Within HSE12s, the (110) facet of Ni7Zn3 [C2/m] (10.3 Å thick film) is found to have a calculated band gap of 0.0 eV.
Within HSE06, the (110) surface of Ta3Mo [Imma] (7.9 Å film) is found to have a density of states within about 0.2 eV of the Fermi level of 0.811 states/eV per atom.
Within r2SCAN, the (110) facet of elpasolite-type Cs2NaAlF6 (12.1 Å thick film) is found to have an electron affinity of 1.2 eV.
Within r2SCAN, a neutral native yttrium interstitial in Y3Zn2Si4 [C2/m] (27 atoms/cell) is found to have a density of states within about 0.4 eV of the Fermi level of 0.333 states/eV per atom.